Calculated properties

When Zn on Si's site near the interface of pseudomorphic Si0.75Ge0.25 on Si(001) (2.0 Å into the Si from interface 1, at a site bonded to 4 Si, Fermi level at the VBM of Si0.75Ge0.25, against hcp Zn and Si) is calculated with r²SCAN (remark: one site in one model; not checked against measurements), the formation energy (charge 0) is 1.95 eV, the formation energy (charge -1) is 1.91 eV and the formation energy (charge -2) is 2.14 eV. We ran ωB97M-V/SMD//B3LYP-D4 on water-induced Si–O bond scission in aqueous Si(OH)₂F-OSiH₃ (a molecular model of SiO₂) (with 1 more explicit water, in pure H2O, adduct-forming associative path) (remark: this method missed its lab check; the change with temperature is unreliable) and found that its Gibbs energy barrier at 80 °C (largest rise from the reactants or any minimum reached first) is 90.4 kJ/mol, its log10 of the Eyring rate per bond in s⁻¹ (80 °C, in pure water) is -0.5, its Gibbs energy barrier at 160 °C (largest rise from the reactants or any minimum reached first) is 104.6 kJ/mol and its log10 of the Eyring rate per bond in s⁻¹ (160 °C, in pure water) is 0.3. When the Co impurity on the (111) surface of Pt (Fm3̄m, No. 225) (unreconstructed stepped (332) surface with 12.8 Å wide terraces separated by close-packed, {111}-microfaceted B steps, one Co every 8.3 Å along the step direction) is calculated with GGA-PBEsol (remark: the same calculation in r2SCAN+rVV10 missed its lab check; the binding is too near zero to tell its sign), the binding energy to the step (from its best terrace site to its best step site, positive if it gathers at steps) is 0.05 eV, the change in the step energy per length (on moving the Co from the terrace to the step) is -6 meV/Å, the log10 of the ratio of its best step site's occupancy to its best terrace site's (dilute Boltzmann estimate at 25 °C) is 0.9, the log10 of the ratio of its best step site's occupancy to its best terrace site's (dilute Boltzmann estimate at 200 °C) is 0.6 and the log10 of the ratio of its best step site's occupancy to its best terrace site's (dilute Boltzmann estimate at 400 °C) is 0.4. When O* adlayer on Al/Cu-terminated θ-CuAl₂(101) (1.41 nm² of surface per periodic cell) is calculated with r²SCAN+rVV10//rev-vdW-DF2 (remark: not checked against measurements; the surface itself rearranges; the thin slab's top layer has slid), the mean formation energy per adsorbate (12.8 per nm², against O2(g)) is -4.50 eV. When the bimolecular gas-phase abstraction step CF₃ + RhH(CO)₄ → CHF₃ + Rh(CO)₄ is calculated with transition-state theory with Eckart tunneling on ωB97M-V//ωB97X-D3(BJ) (remark: not checked against measurements; overstated, as the saddle lies below the reactants), the log10 of the rate constant in cm³ molecule⁻¹ s⁻¹ (100 °C, high-pressure limit) is -13.6, the log10 of the rate constant in cm³ molecule⁻¹ s⁻¹ (200 °C, high-pressure limit) is -13.7, the log10 of the rate constant in cm³ molecule⁻¹ s⁻¹ (300 °C, high-pressure limit) is -13.8 and the log10 of the rate constant in cm³ molecule⁻¹ s⁻¹ (400 °C, high-pressure limit) is -13.8. When the reaction Nb-O + CH3OH → Nb-OCH3 + H-O of one molecule with one Nb-O bond in non-crystalline Nb₂O₅ (at a typical Nb–O–Nb linkage of 136°, breaking bond 1.83 Å, target Nb bonded to 5 O, leaving O to 2 Nb) is calculated with transition-state theory on r²SCAN+rVV10 (remark: not checked against measurements; a learned potential made the glass; other bonds change too; the search is unsure in glasses with a metal; the attacked bond doesn't fully break; includes a lasting rearrangement of the glass; the search may have missed a lower form; no tunnelling or back reaction), the log10 of the rate per bond in s⁻¹ (in equilibrium with the gas at 1 bar, 400 °C) is -0.5 and the log10 of the rate per bond in s⁻¹ (in equilibrium with the gas at 1 bar, 900 °C) is 1.4. When a Zn atom (bonded to 3 O; to 4 O without the defect; 1.67 Å from the defect) at an O vacancy holding one H (charge -1; as H on metal; the missing O was bonded to 2 In and 2 Zn; nearest metals Zn at 1.7 Å, In at 1.8 Å, Zn at 2.0 Å, In at 2.4 Å and In at 3.5 Å) in amorphous In-Ga-Zn oxide (In:Ga:Zn = 2:1:3) is calculated with LAK on r²SCAN geometries (remark: such values missed their lab check; a learned potential made the glass; it may ionize in a larger cell; metals trap two of the electrons, and in HSE06 such forms are almost never as stable as charge +1), the quadrupole coupling C_Q of ⁶⁷Zn is -13.3 MHz. We ran PBEsol + harmonic transition-state theory on rescaled r²SCAN geometries and vibrations on S migration by the interstitial mechanism in TiAlN2 (I41/amd) (at rest S takes a site of N and pushes that atom out, in the fastest direction, within the (001) plane, under 1 bar of S2, as if the solution stayed dilute and no compound formed) (remark: not checked against measurements; the small cell strains the interstitial, raising its energy; the small cell strains the saddle, raising its energy; one saddle of the network is mostly a move of host atoms, with an assumed prefactor; a lower path may have been missed) and found that its log10 of the permeability in atoms/(m s) (100 °C) is -98.4, its log10 of the permeability in atoms/(m s) (400 °C) is -47.0 and its log10 of the permeability in atoms/(m s) (800 °C) is -22.9. We ran LDA on a bilayer of GaSe-type Ga2SSe (Se-Ga-Ga-S from the bottom) on GaS sliding from AbbA BaaB to AbbA CbbC stacking (atomic planes listed from the bottom, A/B/C for anions, layers strained to share one in-plane unit cell) (remark: not checked against measurements) and found that its lattice constant is 3.574 Å, its change in the electrostatic potential step (vacuum above minus below) is 4.3 mV, its switchable 2D polarization (half the magnitude of the change in the vertical dipole per area) is 0.019 pC/m, its sliding barrier (out of AbbA BaaB stacking) is 14.38 meV per unit cell, its sliding barrier per area (out of AbbA BaaB stacking) is 1.300 meV/Å² and its sliding barrier (out of AbbA CbbC stacking) is 9.65 meV per unit cell. When Pt₃Ge₂ (Cmcm, No. 63) is calculated with GGA-PBEsol (remark: not checked against measurements; the lattice has imaginary phonons at 295 K in one or more functionals), the product ρλ of resistivity and mean free path (constant mean free path, along a) is 9.00 ×10⁻¹⁶ Ω m², the product ρλ of resistivity and mean free path (constant mean free path, along b) is 16.8 ×10⁻¹⁶ Ω m², the product ρλ of resistivity and mean free path (constant mean free path, along c) is 16.5 ×10⁻¹⁶ Ω m² and the product ρλ of resistivity and mean free path (constant mean free path, averaged over directions) is 13.0 ×10⁻¹⁶ Ω m². We ran LAK with a full core hole on r²SCAN geometries on an O atom (neighbours Zn at 1.97 Å (which has 5 O), In at 2.05 Å (5 O), In at 2.13 Å (6 O)) in amorphous oxide with a metal composition of In:Ga:Zn = 4:1:1 (quenched structure 7, no defects, broadening of 1 eV, energy axis shifted so the ZnO peak matches experiment) (remark: such values missed their lab check; a learned potential made the glass) and found that its onset of the O K-edge absorption (where the cross-section reaches 0.25 Mb) is 531.09 eV, its centroid of the O K-edge absorption (over 528 to 548 eV) is 538.34 eV, its peak energy of the O K-edge absorption (1st of 3 peaks) is 533.8 eV, its peak energy of the O K-edge absorption (2nd of 3 peaks) is 537.8 eV and its peak energy of the O K-edge absorption (3rd of 3 peaks) is 546.6 eV. When an ordered monolayer of the phosphonic acid C4H11O3P (R-PO(OH)2 → RPO3H* + ½ H2, R = butyl) on bare Nb(110) substrate (grafting density 5.21 molecules/nm², 2 per simulation cell) is calculated with optB88-vdW on rev-vdW-DF2 geometries (remark: not checked against measurements), the reaction energy per molecule (from the uncoated surface and the gas, negative if favourable) is -3.46 eV. We ran RPBE//rev-vdW-DF2 on CHCHCC on η2-CuAl(001) with mixed Al/Cu termination (cell axes ordered b < c < a) (remark: the same calculation in rev-vdW-DF2 missed its lab check) and found that its formation energy (against CH4(g) and H2(g)) is 7.02 eV. We ran r²SCAN+rVV10 on a Se_Sb center in zinc-blende GaSb and found that its Bader charge of the Se atom (defect charge +1) is -0.78 e and its Bader charge of the Se atom (defect charge 0) is -0.76 e. When a Rhᵢ center in diamond cubic Si (charge +1, spin 1, about Td symmetry, nucleus: Si with 4 Si at 2.35 to 2.36 Å, 4.54 Å from the atom with the most spin, mean of 12 alike) is calculated with DD-PBE0 on HSE06 geometries, the net spin on the atom (in its Voronoi cell) is 0.021 electrons. When the Mg_Ga–Hᵢ complex in cubic GaP (charge -1, spin 1/2, about Cs symmetry, nucleus: P with 1 H at 1.55 Å, 3 Ga at 2.34 to 2.49 Å and 1 Mg at 2.49 Å, 2.49 Å from the atom with the most spin) is calculated with DD-PBE0 on HSE06 geometries (remark: this charge is never the stable one), the net spin on the atom (in its Voronoi cell) is 0.146 electrons. When gaseous IrH(GeH3)(acac)(CO)2 (acac: acetylacetonate) is calculated with ωB97X-D3(BJ), the dipole moment is 3.20 D. When the reactant adduct in the vapor-phase protolysis step Al(NH₂)₂F + NH₃ → Al(NH₂)₃ + HF (calculated as a singlet) is calculated with ωB97X-D3(BJ), the entropy at 298 K and 1 bar relative to the separated reactants is -120.7 J/(mol K) and the total Hirshfeld charge on the first reactant's atoms is -0.31 e. We ran r²SCAN on an O atom (neighbours Ga at 1.80 Å (which has 4 O), In at 2.09 Å (5 O), In at 2.17 Å (6 O); 2.52 Å from the defect) at an O vacancy holding one H (charge -1; as H on metal; the missing O was bonded to 1 In and 3 Ga; nearest metals Ga at 1.4 Å, Ga at 2.0 Å, Ga at 2.3 Å, In at 3.1 Å and Ga at 3.3 Å) in amorphous In-Ga oxide (In:Ga = 1:2) (remark: such values missed their lab check; a learned potential made the glass; metals trap two of the electrons, and in HSE06 such forms are almost never as stable as charge +1) and found that its quadrupole coupling C_Q of ¹⁷O is 4.47 MHz and its field-gradient asymmetry η is 0.70. We ran HSE on a Ge_Zn center in ordered Mg₀.₅Zn₀.₅Se (P4̄m2, No. 115) (ordered compound, μi set to the pure elements) (remark: not checked against measurements) and found that its formation energy with Fermi level in mid gap is 2.36 eV, its most stable charge with Fermi level in mid gap is 1 e, its formation energy with Fermi level at valence band top (charge +2) is -0.37 eV, its formation energy with Fermi level at valence band top (charge +1) is 0.89 eV and its formation energy with Fermi level at valence band top (charge 0) is 2.37 eV. We ran GGA-PBEsol on Ti migration along the N-terminated Rh(111)/TiN(111) coincidence interface (surface cell ratio 16:13, misorientation 13.9°, ε1 = -0.4% and ε2 = -0.4% in TiN) (remark: the same calculation in r2SCAN missed its lab check; an idealized interface) and found that its segregation energy from its most stable site in bulk Rh (negative if bound) is -1.44 eV. When Ga migration by the vacancy mechanism in Ru2Al3 (I4/mmm) (on Ru's site, paired with a vacancy of Ru, rich limits set by the pure elements or spontaneous vacancies, ignoring other compounds) is calculated with PBEsol on r²SCAN geometries (remark: the same calculation in r2SCAN missed its lab check; an upper bound; diffusion in real samples may be far faster), the activation energy of diffusion with equilibrium vacancies (Ru-rich) is 5.32 eV and the activation energy of diffusion with equilibrium vacancies (Al-rich) is 3.64 eV. When N loss from HCN* to give CH* and N* on the Si-terminated (101̄2) facet of TaSi₂ already carrying 7.9 Si adatoms per nm² (1.53 nm² of surface per periodic cell) is calculated with rev-vdW-DF2 (remark: this method missed its lab check on clean surfaces' barriers; the surface itself rearranges), the reverse activation barrier from the separately adsorbed products is 1.95 eV. We ran rev-vdW-DF2 on SiCl₄ adsorbed on the Si-terminated (101̄2) face of NbSi₂ after preadsorption of 6.5 CH₃ species per nm² (1.53 nm² of surface per periodic cell) (remark: the surface itself rearranges; may include a further rebuilding of the surface) and found that its Cl-Si bond length within the adsorbate is 2.04 Å. When a Ga atom (neighbours O at 1.87, 1.88 and 1.90 Å; nearest metal Ga at 2.99 Å; 3.79 Å from the defect) with the most spin in its sphere at an O vacancy holding one H (charge 0; as H on metal; the missing O was bonded to 3 Ga; nearest metals Ga at 2.0 Å, Ga at 2.1 Å, Ga at 2.1 Å, Ga at 3.0 Å and Ga at 3.2 Å) in amorphous Ga₂O₃ (a-Ga₂O₃) is calculated with r²SCAN (remark: a learned potential made the glass; this form is never the stable one in HSE06), the net s spin on the atom (in its PAW sphere) is 0.177 electrons, the net p spin on the atom (in its PAW sphere) is 0.128 electrons and the net d spin on the atom (in its PAW sphere) is 0.003 electrons. When dissolved Ga in Ti5Si3 (P63/mcm) (rich limits set by the pure elements or spontaneous vacancies, ignoring other compounds) is calculated with PBEsol on r²SCAN geometries (remark: the same calculation in r2SCAN missed its lab check; this route is in doubt), the equilibrium activation energy of diffusion by Ti vacancies, from its most stable site (Ti-rich) is 8.15 eV and the equilibrium activation energy of diffusion by Ti vacancies, from its most stable site (Si-rich) is 3.89 eV. We ran r²SCAN on HSE06 geometries on the C_N–Va_N complex in c-BN (charge -1, spin 1/2, about Cs symmetry, nucleus: B with 4 N at 1.54 to 1.57 Å, 5.16 Å from the atom with the most spin, mean of 2 alike) and found that its quadrupole coupling eQVzz/h of ¹¹B is -0.31 MHz and its net spin on the atom (in its Voronoi cell) is 0.009 electrons. When the protonolysis reaction InCl₃(g) + H₂O₂(g) → In(OOH)Cl₂(g) + HCl(g) is calculated with collision-limit rate theory on r²SCAN-D4//ωB97X-D3(BJ) (remark: the same calculation in ωB97M-V missed its lab check on rates; no saddle was found, and the real rate may be far lower), the log10 of an upper bound on the rate constant in cm³ molecule⁻¹ s⁻¹ (100 °C, high-pressure limit) is -19.8, the log10 of an upper bound on the rate constant in cm³ molecule⁻¹ s⁻¹ (200 °C, high-pressure limit) is -17.6, the log10 of an upper bound on the rate constant in cm³ molecule⁻¹ s⁻¹ (300 °C, high-pressure limit) is -16.1 and the log10 of an upper bound on the rate constant in cm³ molecule⁻¹ s⁻¹ (400 °C, high-pressure limit) is -15.1. We ran r²SCAN on HSE06 geometries on a Sr_Hf center in ferroelectric orthorhombic HfO₂ (charge -1, spin 1/2, about C1 symmetry, nucleus: Hf with 7 O at 2.04 to 2.25 Å, 3.11 Å from the atom with the most spin) (remark: this charge is never the stable one; the electron may be partly the host's own; the isotropic part lacks core polarization) and found that its isotropic ¹⁷⁷Hf hyperfine coupling a is -6.51 MHz and its axial ¹⁷⁷Hf hyperfine coupling b (A∥ = a + 2b) is -0.29 MHz. When the reaction O-Ta(NMe2)4* + H2O2 → O-Ta(NMe2)3(OOH)* + HNMe2 (co-reactant's ligand exchange; following O-H* + Ta(NMe2)5 → O-Ta(NMe2)4* + HNMe2; the grafted Ta is bonded to one O of the surface) on α-cristobalite SiO2(101) with 4.9 single silanols per nm² (1.63 nm² cell) is calculated with rev-vdW-DF2//r²SCAN+rVV10 (remark: r2SCAN+rVV10 missed its lab check on barriers; a lower path may exist), the activation barrier (from the adsorbed state) is 0.34 eV, the transition-state energy (relative to the separated reactants) is -0.39 eV, the reverse barrier (from the adsorbed products) is 1.26 eV and the overall barrier (largest rise from any state to a later one, desorption included) is 1.20 eV. We ran rev-vdW-DF2 on atomic I adsorbed on Ru(0001) precovered with 5.9 C2H5 per nm² (1.02 nm² cell) and found that its shortest bond from adsorbate I to surface Ru is 2.72 Å. When a C atom (bonded to O and W, and to N of the surface) of intact adsorbed W(CO)6 on GaN(101̄0) (clean surface) (adsorbed at a surface density of 1.01 × 10¹⁴ per cm²) is calculated with r²SCAN on r²SCAN+rVV10 geometries (remark: at best metastable, as a reacted form is lower), the Bader charge of C (ground state) is 1.04 e.